First-principles data

- hydroxylated α-cristobalite SiO2(101) (single silanols, 4.9 OH/nm²), band of the bend of OH bonded to Si (mixed with the Si-O stretch of OH bonded to Si; motion of the slab's own bonds; 2 modes per cell) at the reacting site before the step O-H* + MoCl5 → O-MoCl4* + HCl, cell area 1.6 nm²: DFT-PBEsol (remark: such values missed their lab check in r2SCAN+rVV10) harmonic vibrational frequency (intensity-weighted average) 992 cm⁻¹